Simulation summary

HSE06 + SOC run on rhombohedral MgCN2 [R-3m], p-type conduction finished: 600 K Seebeck coefficient when doped to 1e+18 carriers per cubic centimeter = 731 μV K⁻¹, 600 K Seebeck coefficient when doped to 1e+19 carriers per cubic centimeter = 533 μV K⁻¹, 600 K Seebeck coefficient when doped to 1e+20 carriers per cubic centimeter = 336 μV K⁻¹, 600 K Seebeck coefficient when doped to 1e+21 carriers per cubic centimeter = 155 μV K⁻¹
r²SCAN + SOC run on hexagonal LaCuSn [P63/mmc], p-type conduction (remark: The undoped crystal's own electrons and holes change the coefficient by 10 μV/K or more up to 10²⁰ per cm³ at 300 K, up to 10²¹ at 600 K and up to 10²¹ at 900 K, and the second set's often at heavier doping and lower temperature too. Those values, of which some even have their sign reversed, hang on the overlap, and on giving electrons and holes the same relaxation time. r2SCAN can close a real gap. HSE06 gives these bands no gap) finished: 600 K Seebeck coefficient when doped to 1e+18 carriers per cubic centimeter = -20 μV K⁻¹, 600 K Seebeck coefficient when doped to 1e+19 carriers per cubic centimeter = -20 μV K⁻¹, 600 K Seebeck coefficient when doped to 1e+20 carriers per cubic centimeter = -19 μV K⁻¹, 600 K Seebeck coefficient when doped to 1e+21 carriers per cubic centimeter = 11 μV K⁻¹
HSE06 + SOC run on triclinic As2Te3O11 [P-1], conduction-band electrons finished: 600 K Seebeck coefficient when doped to 1e+18 carriers per cubic centimeter = -624 μV K⁻¹, 600 K Seebeck coefficient when doped to 1e+19 carriers per cubic centimeter = -426 μV K⁻¹, 600 K Seebeck coefficient when doped to 1e+20 carriers per cubic centimeter = -231 μV K⁻¹, 600 K Seebeck coefficient when doped to 1e+21 carriers per cubic centimeter = -79 μV K⁻¹
HSE06 + SOC run on orthorhombic LaBO3 [Pnma], p-type conduction finished: 600 K Seebeck coefficient when doped to 1e+18 carriers per cubic centimeter = 766 μV K⁻¹, 600 K Seebeck coefficient when doped to 1e+19 carriers per cubic centimeter = 568 μV K⁻¹, 600 K Seebeck coefficient when doped to 1e+20 carriers per cubic centimeter = 369 μV K⁻¹, 600 K Seebeck coefficient when doped to 1e+21 carriers per cubic centimeter = 170 μV K⁻¹
HSE06 + SOC run on monoclinic ordered In0.5Ga0.5F2 [C2/c], p-type conduction finished: 600 K Seebeck coefficient when doped to 1e+18 carriers per cubic centimeter = 630 μV K⁻¹, 600 K Seebeck coefficient when doped to 1e+19 carriers per cubic centimeter = 432 μV K⁻¹, 600 K Seebeck coefficient when doped to 1e+20 carriers per cubic centimeter = 237 μV K⁻¹, 600 K Seebeck coefficient when doped to 1e+21 carriers per cubic centimeter = 65 μV K⁻¹
r²SCAN + SOC run on LaSnSbO6 [P312], electrons finished: 600 K Seebeck coefficient when doped to 1e+18 carriers per cubic centimeter = -486 μV K⁻¹, 600 K Seebeck coefficient when doped to 1e+19 carriers per cubic centimeter = -291 μV K⁻¹, 600 K Seebeck coefficient when doped to 1e+20 carriers per cubic centimeter = -119 μV K⁻¹
r²SCAN + SOC run on orthorhombic LiNO3·3H2O [Cmcm], conduction-band electrons finished: 600 K Seebeck coefficient when doped to 1e+18 carriers per cubic centimeter = -726 μV K⁻¹, 600 K Seebeck coefficient when doped to 1e+19 carriers per cubic centimeter = -528 μV K⁻¹, 600 K Seebeck coefficient when doped to 1e+20 carriers per cubic centimeter = -330 μV K⁻¹, 600 K Seebeck coefficient when doped to 1e+21 carriers per cubic centimeter = -141 μV K⁻¹
r²SCAN + SOC run on monoclinic Ba2LaAg5S6 [C2/m], p-type conduction finished: 600 K Seebeck coefficient when doped to 1e+18 carriers per cubic centimeter = 637 μV K⁻¹, 600 K Seebeck coefficient when doped to 1e+19 carriers per cubic centimeter = 439 μV K⁻¹, 600 K Seebeck coefficient when doped to 1e+20 carriers per cubic centimeter = 248 μV K⁻¹, 600 K Seebeck coefficient when doped to 1e+21 carriers per cubic centimeter = 100 μV K⁻¹
r²SCAN + SOC run on rhombohedral Sr3(AsO4)2 [R-3m], p-type conduction finished: 600 K Seebeck coefficient when doped to 1e+18 carriers per cubic centimeter = 811 μV K⁻¹, 600 K Seebeck coefficient when doped to 1e+19 carriers per cubic centimeter = 613 μV K⁻¹, 600 K Seebeck coefficient when doped to 1e+20 carriers per cubic centimeter = 415 μV K⁻¹, 600 K Seebeck coefficient when doped to 1e+21 carriers per cubic centimeter = 222 μV K⁻¹
HSE06 + SOC run on BiRhTeO6 [P-31c], electrons finished: 600 K Seebeck coefficient when doped to 1e+18 carriers per cubic centimeter = -669 μV K⁻¹, 600 K Seebeck coefficient when doped to 1e+19 carriers per cubic centimeter = -471 μV K⁻¹, 600 K Seebeck coefficient when doped to 1e+20 carriers per cubic centimeter = -277 μV K⁻¹, 600 K Seebeck coefficient when doped to 1e+21 carriers per cubic centimeter = -103 μV K⁻¹
HSE06 + SOC run on Cu2InGaS4 [I-42m], holes finished: 600 K Seebeck coefficient when doped to 1e+18 carriers per cubic centimeter = 679 μV K⁻¹, 600 K Seebeck coefficient when doped to 1e+19 carriers per cubic centimeter = 481 μV K⁻¹, 600 K Seebeck coefficient when doped to 1e+20 carriers per cubic centimeter = 288 μV K⁻¹, 600 K Seebeck coefficient when doped to 1e+21 carriers per cubic centimeter = 122 μV K⁻¹
r²SCAN + SOC run on tetragonal BeZnGe2As4 [I-42m], p-type conduction (remark: The undoped crystal's own electrons and holes change the coefficient by 10 μV/K or more up to 10¹⁹ per cm³ at 300 K, up to 10²⁰ at 600 K and up to 10²⁰ at 900 K, and the second set's often at heavier doping and lower temperature too. Those values, of which some even have their sign reversed, hang on the gap, and on giving electrons and holes the same relaxation time. r2SCAN can close a real gap. HSE06 gives these bands a gap of 0.37 eV) finished: 600 K Seebeck coefficient when doped to 1e+18 carriers per cubic centimeter = -50 μV K⁻¹, 600 K Seebeck coefficient when doped to 1e+19 carriers per cubic centimeter = 30 μV K⁻¹, 600 K Seebeck coefficient when doped to 1e+20 carriers per cubic centimeter = 167 μV K⁻¹, 600 K Seebeck coefficient when doped to 1e+21 carriers per cubic centimeter = 72 μV K⁻¹
r²SCAN + SOC run on defect chalcopyrite ZnAl2Te4, p-type conduction finished: 600 K Seebeck coefficient when doped to 1e+18 carriers per cubic centimeter = 604 μV K⁻¹, 600 K Seebeck coefficient when doped to 1e+19 carriers per cubic centimeter = 407 μV K⁻¹, 600 K Seebeck coefficient when doped to 1e+20 carriers per cubic centimeter = 220 μV K⁻¹, 600 K Seebeck coefficient when doped to 1e+21 carriers per cubic centimeter = 84 μV K⁻¹
r²SCAN + SOC run on orthorhombic ordered W0.5Mo0.5Te2 [Cmm2], p-type conduction (remark: The undoped crystal's own electrons and holes change the coefficient by 10 μV/K or more up to 10¹⁹ per cm³ at 900 K, and the second set's often at heavier doping and lower temperature too. Those values hang on the gap, and on giving electrons and holes the same relaxation time. r2SCAN usually makes a gap too narrow. HSE06 gives these bands a gap of 1.07 eV) finished: 600 K Seebeck coefficient when doped to 1e+18 carriers per cubic centimeter = 610 μV K⁻¹, 600 K Seebeck coefficient when doped to 1e+19 carriers per cubic centimeter = 415 μV K⁻¹, 600 K Seebeck coefficient when doped to 1e+20 carriers per cubic centimeter = 226 μV K⁻¹, 600 K Seebeck coefficient when doped to 1e+21 carriers per cubic centimeter = 88 μV K⁻¹
HSE06 + SOC run on orthorhombic CaB2S4 [Cccm], p-type conduction finished: 600 K Seebeck coefficient when doped to 1e+18 carriers per cubic centimeter = 643 μV K⁻¹, 600 K Seebeck coefficient when doped to 1e+19 carriers per cubic centimeter = 445 μV K⁻¹, 600 K Seebeck coefficient when doped to 1e+20 carriers per cubic centimeter = 252 μV K⁻¹, 600 K Seebeck coefficient when doped to 1e+21 carriers per cubic centimeter = 93 μV K⁻¹
HSE06 + SOC run on orthorhombic Mg2AsN3 [Cmc21], conduction-band electrons finished: 600 K Seebeck coefficient when doped to 1e+18 carriers per cubic centimeter = -425 μV K⁻¹, 600 K Seebeck coefficient when doped to 1e+19 carriers per cubic centimeter = -233 μV K⁻¹, 600 K Seebeck coefficient when doped to 1e+20 carriers per cubic centimeter = -80 μV K⁻¹
HSE06 + SOC run on monoclinic AgAlTeSe [Cc], p-type conduction finished: 600 K Seebeck coefficient when doped to 1e+18 carriers per cubic centimeter = 593 μV K⁻¹, 600 K Seebeck coefficient when doped to 1e+19 carriers per cubic centimeter = 399 μV K⁻¹, 600 K Seebeck coefficient when doped to 1e+20 carriers per cubic centimeter = 232 μV K⁻¹, 600 K Seebeck coefficient when doped to 1e+21 carriers per cubic centimeter = 114 μV K⁻¹
r²SCAN + SOC run on tetragonal MgHfPt2Sb2 [I-42d], conduction-band electrons (remark: The undoped crystal's own electrons and holes change the coefficient by 10 μV/K or more up to 10¹⁸ per cm³ at 300 K, up to 10¹⁹ at 600 K and up to 10²⁰ at 900 K, and the second set's often at heavier doping and lower temperature too. Those values, of which some even have their sign reversed, hang on the gap, and on giving electrons and holes the same relaxation time. HSE06 gives these bands a gap of 0.07 eV) finished: 600 K Seebeck coefficient when doped to 1e+18 carriers per cubic centimeter = -9 μV K⁻¹, 600 K Seebeck coefficient when doped to 1e+19 carriers per cubic centimeter = -93 μV K⁻¹, 600 K Seebeck coefficient when doped to 1e+20 carriers per cubic centimeter = -92 μV K⁻¹
r²SCAN + SOC run on orthorhombic CaTiO3 [Cmcm], p-type conduction finished: 600 K Seebeck coefficient when doped to 1e+18 carriers per cubic centimeter = 726 μV K⁻¹, 600 K Seebeck coefficient when doped to 1e+19 carriers per cubic centimeter = 528 μV K⁻¹, 600 K Seebeck coefficient when doped to 1e+20 carriers per cubic centimeter = 331 μV K⁻¹, 600 K Seebeck coefficient when doped to 1e+21 carriers per cubic centimeter = 150 μV K⁻¹
r²SCAN + SOC run on tetragonal BaSnF4 [P4/nmm], p-type conduction finished: 600 K Seebeck coefficient when doped to 1e+18 carriers per cubic centimeter = 795 μV K⁻¹, 600 K Seebeck coefficient when doped to 1e+19 carriers per cubic centimeter = 597 μV K⁻¹, 600 K Seebeck coefficient when doped to 1e+20 carriers per cubic centimeter = 398 μV K⁻¹, 600 K Seebeck coefficient when doped to 1e+21 carriers per cubic centimeter = 200 μV K⁻¹
r²SCAN + SOC run on monoclinic PtAu2F6 [P21/c], p-type conduction (remark: The undoped crystal's own electrons and holes change the coefficient by 10 μV/K or more up to 10¹⁹ per cm³ at 600 K and up to 10²⁰ at 900 K, and the second set's often at heavier doping and lower temperature too. Those values hang on the gap, and on giving electrons and holes the same relaxation time. r2SCAN usually makes a gap too narrow. HSE06 gives these bands a gap of 1.52 eV) finished: 600 K Seebeck coefficient when doped to 1e+18 carriers per cubic centimeter = 263 μV K⁻¹, 600 K Seebeck coefficient when doped to 1e+19 carriers per cubic centimeter = 551 μV K⁻¹, 600 K Seebeck coefficient when doped to 1e+20 carriers per cubic centimeter = 376 μV K⁻¹, 600 K Seebeck coefficient when doped to 1e+21 carriers per cubic centimeter = 186 μV K⁻¹
r²SCAN + SOC run on cubic ordered In0.875Al0.125Sb [F-43m], p-type conduction (remark: The undoped crystal's own electrons and holes change the coefficient by 10 μV/K or more up to 10¹⁸ per cm³ at 300 K, up to 10¹⁹ at 600 K and up to 10¹⁹ at 900 K, and the second set's often at heavier doping and lower temperature too. Those values, of which some even have their sign reversed, hang on the gap, and on giving electrons and holes the same relaxation time. r2SCAN usually makes a gap too narrow. HSE06 gives these bands a gap of 0.38 eV) finished: 600 K Seebeck coefficient when doped to 1e+18 carriers per cubic centimeter = -17 μV K⁻¹, 600 K Seebeck coefficient when doped to 1e+19 carriers per cubic centimeter = 275 μV K⁻¹, 600 K Seebeck coefficient when doped to 1e+20 carriers per cubic centimeter = 140 μV K⁻¹, 600 K Seebeck coefficient when doped to 1e+21 carriers per cubic centimeter = 45 μV K⁻¹
HSE06 + SOC run on monoclinic AgTeO3 [P21/m], conduction-band electrons finished: 600 K Seebeck coefficient when doped to 1e+18 carriers per cubic centimeter = -627 μV K⁻¹, 600 K Seebeck coefficient when doped to 1e+19 carriers per cubic centimeter = -429 μV K⁻¹, 600 K Seebeck coefficient when doped to 1e+20 carriers per cubic centimeter = -234 μV K⁻¹, 600 K Seebeck coefficient when doped to 1e+21 carriers per cubic centimeter = -71 μV K⁻¹
r²SCAN + SOC run on cubic Cs2GeCl6 [Fm-3m], p-type conduction finished: 600 K Seebeck coefficient when doped to 1e+18 carriers per cubic centimeter = 804 μV K⁻¹, 600 K Seebeck coefficient when doped to 1e+19 carriers per cubic centimeter = 605 μV K⁻¹, 600 K Seebeck coefficient when doped to 1e+20 carriers per cubic centimeter = 407 μV K⁻¹, 600 K Seebeck coefficient when doped to 1e+21 carriers per cubic centimeter = 209 μV K⁻¹